First-principles data

formula; symmetry; system; functional; 5 nm particle formation energy from slabs optimized with a machine learning potential rather than DFT [eV/atom]
stannite Cu₂HgSiTe₄; -; face: (0 0 1); r²SCAN+rVV10, with faces that a learned potential relaxed and DFT didn't; -0.021
Pm₄HgSe₃; I4/mmm; face: (0 0 1); r²SCAN, with faces that a learned potential relaxed and DFT didn't; -1.540
Ti2MoIn; Fm-3m; -; r²SCAN, with faces that a learned potential relaxed and DFT didn't; 0.100
InSbSe; Pnma; -; r²SCAN+rVV10, with faces that a learned potential relaxed and DFT didn't; -0.307
CuNbO₃; C2/m; -; r²SCAN+U, with faces that a learned potential relaxed and DFT didn't; -2.162
Sr₃Ni₂Ga₉; Immm; -; r²SCAN+rVV10, with faces that a learned potential relaxed and DFT didn't; -0.288
Mn5O8; C2/m; -; r²SCAN+U, with faces that a learned potential relaxed and DFT didn't; -1.878
SbSi4Te5; Immm; -; r²SCAN+rVV10, with faces that a learned potential relaxed and DFT didn't; 0.299